At the PET-MAD-S 1.6 (machine-learned potential) level, CdCl6NaRbSn (R3) shows an E_f of -1.61 eV/atom.
At the r2SCAN+SOC level, NZnZr2 (C2/m) shows a DOS near EF (about ±0.4 eV) of 0.440 states/eV per atom.